Simulation summary

compound & symmetry & case & method & remark & result \\
\hline
ordered Hf0.5Zr0.5NbGa & P4/mmm & - & MS2 & - & electronic DOS in a window of about ±0.4 eV centered on the Fermi energy 0.762 states/eV per atom \\
Ru3Ni & P63/mmc & at 8 gigapascals & vdW-DF-cx & - & electronic DOS in a window of about ±0.2 eV centered on the Fermi energy 1.205 states/eV per atom \\
BaSnAs & P21/m & - & AM05 & doubtful & electronic DOS in a window of about ±0.2 eV centered on the Fermi energy 0.533 states/eV per atom \\
ordered Mg2Sc3Hf0.5Zr0.5 & I4/mmm & +2% equibiaxial strain in (001) & r²SCAN & - & electronic DOS in a window of about ±0.4 eV centered on the Fermi energy 1.016 states/eV per atom; ΔE vs. the undeformed cell 2.953 meV/atom; ⟨σ∥⟩ (tension positive) 1.090 GPa \\
ordered Mg0.5Cd0.5Zn2Rh4Sn & I4/mmm & fixed MgCdRh8Zn4Ge2 cell & r²SCAN & - & K0 229 GPa \\
fluorite-type PtSn2 & Fm-3m & +1.5% (111) biaxial strain, out-of-plane dimension fixed & MS1 & - & electronic DOS in a window of about ±0.2 eV centered on the Fermi energy 0.329 states/eV per atom; average vF 9.003 10⁵ m/s; ΔE vs. the undeformed cell 7.162 meV/atom; ⟨σ∥⟩ (tension positive) 3.552 GPa \\
WTiO4 & I41md & - & r²SCAN & - & cell length a 6.725 Å; lattice parameter c 5.804 Å; D_calc 7.481 g/cm3; average nearest-neighbour interatomic distance 1.969 Å; minimum first-shell distance around Ti 1.969 Å; largest Ti–ligand distance in the first coordination shell 2.086 Å \\
Sn2SiSSe5 & P3m1 & - & HISS & - & computed smallest valence-to-conduction band gap at the same k-point 1.597 eV; orientationally averaged effective hole mass (harmonic average) 0.503 m0 \\
mu-phase Ta6Ni7 & - & - & EAM (force field) & - & elastic stiffness constant C44 34.94 GPa; polycrystalline Poisson's ratio ν (Hill average) 0.356; vL (polycrystal) 4.070 km/s; polycrystalline shear wave velocity 1.926 km/s; Debye temperature derived from elastic moduli 270.0 K \\
Be2PN3 & Cmc21 & - & HSE & - & computed E_gap 6.36 eV \\
Pb2SeTe & - & sheet & r²SCAN & - & average electron effective mass 0.21 m0 \\
CdTiN2 & P3m1 & fixed ZnTiN2 cell & r2SCAN+rVV10 & doubtful & average electron effective mass 0.99 m0 \\